Calculated properties

Within r²SCAN, the (110) surface of Mo2IrCo (space group P4/mmm) (5.7 Å film) is found to have a mean distance to the nearest neighbour of 2.553 Å, a distance between the film's outermost nuclei of 3.743 Å and a shortest distance between two atoms of 2.470 Å.

Cobalt-site aluminum (Al_Co) in C15 TaCo2 (space group #227) (1-in-16 replacement) was studied in LDA (remark: doubtful: it includes the strain energy of another functional's geometry), where its substitution energy equals -0.76 eV.

A thin film exposing the (0001) face of VSn2 (thickness ~7 Å, Ge replacing the outermost Sn atoms) was studied in WC, where its calculated band gap equals 0.00 eV.

A (10-11)-oriented surface of Pd7Ag2 (space group #162) (10.6 Å thick film) was studied in HSE (remark: doubtful: it includes the strain energy of another functional's geometry), where its surface energy equals 1.40 J/m2.